Q: What does DFT-PBEsol give for HfZrWC in P-6m2?
A: The mean density of states in a window of roughly ±0.2 eV centred on EF is 0.896 states/eV per atom.